DFT results

Al2Si2O7 in P21/c
functional: LAK
theoretical band gap: 6.15 eV

Ti3Se in I-4, (100) surface, 10.1 Å film
functional: HSE06
theoretical band gap: 0.00 eV

Ba2LaO3, (001) film, film thickness ~12 Å, plane indexed on the ordered lattice, Ca replacing the outermost Ba atoms
functional: PBEsol
theoretical band gap: 0.00 eV

Ag2H2F5 in Immm, (010) surface, 4.8 Å film
functional: PBEsol
theoretical band gap: 0.00 eV

Co2NiCu2(10-11) surface in R-3m, rhombohedral, film thickness 4.3 Å
functional: PBEsol
theoretical band gap: 0.00 eV

Zr2Co2Sn, (100) film, film thickness ~11 Å, plane indexed on the ordered lattice, Mn replacing the outermost Co atoms
functional: HSE06
theoretical band gap: 0.00 eV

Ba4N2HBr(11-20) surface in R-3m, rhombohedral, film thickness 6.0 Å
functional: HISS
theoretical band gap: 1.62 eV

RuRh2Ga3 in P4/mmm, tetragonal
functional: HISS
theoretical band gap: 0.00 eV

IrGe in Pnma, (100) surface, 13.9 Å film
functional: r2SCAN
theoretical band gap: 0.00 eV
experiment: bulk IrGe (B13, MnP type, Pnma): band gap 0 eV (a metal, no gap)

Ta2W5 in C2/m, monoclinic
functional: HISS+SOC
theoretical band gap: 0.00 eV

CoNi4 in I4/m, tetragonal
functional: PBEsol
theoretical band gap: 0.00 eV

CoIn8(10-10) surface in P-62m, hexagonal, film thickness 13.5 Å
functional: HISS
theoretical band gap: 0.00 eV

BaCaSn, (001) film, ~10 Å thick, outermost Ba replaced by Pd
functional: r2SCAN
theoretical band gap: 0.00 eV

CuWS4 in C2/c, monoclinic
functional: r2SCAN+rVV10
theoretical band gap: 0.00 eV

InAlO3 in Pnma, orthorhombic
functional: HISS+SOC
theoretical band gap: 5.25 eV

Al5GaPAs2Sb3 in Cm, monoclinic
functional: LDA
theoretical band gap: 0.58 eV